## amorphous Ta2O5 with 4.7×10¹⁴ OH/cm², reaction Hacac → acac* + H* (by O-H scission; Hacac = acetylacetone (enol)), supercell area of 1.27 nm²
optB88-vdW//r²SCAN+rVV10 results
remark: not checked against measurements; one patch of a glass that a learned potential made; the product is barely a minimum; the slab has a lower form
reaction energy (from the separated reactants to the adsorbed products): -1.26 eV

## clean Mo(110) surface, reaction SiMe3Cl → C3H8ClSi* + H* (by C-H scission; SiMe3Cl = chlorotrimethylsilane), supercell area of 1.12 nm²
r²SCAN+rVV10 results
remark: not checked against measurements
reaction energy (from the separated reactants to the adsorbed products, with the surface annealed): -1.75 eV

## TiH(CH3)Cl2* → Ti(CH3)Cl2* + H* on the Al-terminated Al3Ti(110) surface
RPBE//rev-vdW-DF2 results
remark: this method puts whole depositions too far uphill
reaction energy (each species adsorbed separately): 0.41 eV

## clean Ge(001)-2×1, reaction SiCl2(g) → SiCl2* (addition to dangling bonds; the Si atom bridges the two sites) at the two atoms of one dimer (bare Ge and bare Ge), 2.56 nm² cell
rev-vdW-DF2//r²SCAN+rVV10 results
remark: not checked against measurements
reaction energy (from the separated reactants to the product): -1.69 eV

## the reaction SiClF2* → SiClF* + F* on Si-terminated C54-TiSi2(111)
optB88-vdW//rev-vdW-DF2 results
remark: not checked against measurements
reaction energy (each species adsorbed separately): 0.43 eV

## amorphous SiO2 with 4.1 OH per nm², carrying the product of O-H* + Mo(C6H6)2 → O-Mo(C6H6)(C6H6·H)*, reaction Mo(C6H6)(C6H6·H)* + H2 → MoH(C6H6)* + C6H6·H2, supercell area of 1.45 nm²
ωB97M-V//r²SCAN+rVV10 results
remark: not checked against measurements; one patch of a glass that a learned potential made; the precursor's own reaction is doubtful; the slab has a lower form
reaction energy (from the separated reactants to the adsorbed products): 0.12 eV
reaction energy (from the separated reactants to the separated products): 1.43 eV
desorption energy of the gaseous product: 1.31 eV

## the reaction AlH2(Cp)* → AlH(Cp)* + H* on Al/Ir-terminated IrAl(110)
optB88-vdW//rev-vdW-DF2 results
remark: this method puts whole depositions too far uphill; a bond is so stretched that an adsorbate may be little more than its pieces
reaction energy (each species adsorbed separately): -0.01 eV

## surface reaction CHF2_ads → CF2_ads + H_ads on single-crystal Ir(211)
r²SCAN+rVV10//rev-vdW-DF2 results
remark: not checked against measurements
reaction energy (each species adsorbed separately): -0.86 eV

## the reaction COOH* → CO* + OH* on Si-terminated tetragonal MoSi2(112)
RPBE//rev-vdW-DF2 results
remark: not checked against measurements
reaction energy (each species adsorbed separately): -0.95 eV

## surface reaction SiH2_ads → SiH_ads + H_ads on single-crystal Ni(111)
r²SCAN+rVV10//rev-vdW-DF2 results
remark: not checked against measurements
reaction energy (each species adsorbed separately): -0.24 eV

## surface reaction W(CH3)Br_ads → W(CH3)_ads + Br_ads on single-crystal W(110)
optB88-vdW//rev-vdW-DF2 results
remark: this method puts whole depositions too far uphill
reaction energy (each species adsorbed separately): 0.33 eV

## the reaction PF3* → PF2* + F* on Rh(211)
rev-vdW-DF2 results
remark: not checked against measurements
reaction energy (each species adsorbed separately): -0.12 eV